| compound | system | theory | remark | outward kinetic energy left to the HfClO2 once it has escaped (estimated after a recoil of 25.31 eV) [eV] | outward kinetic energy left to the HfClO2 once it has escaped (estimated after a recoil of 28.02 eV) [eV] |
|---|---|---|---|---|---|
| initially bare monoclinic HfO2(-111), then modified (O replaced by 2 Cl: 3.1 per nm²) | recoil ejection of HfCl from the surface, kick along the outward normal to the group HfCl as a whole with ligands that it shared with its neighbours, which has 4 Hf-O, 1 Hf-Cl and 1 Cl-Hf bonds to the surface and whose Hf lies 2.33 Å below the highest atom, 1.31 nm² cell at 0 K | r2SCAN molecular dynamics | not checked against measurements | 1.36 | 4.43 |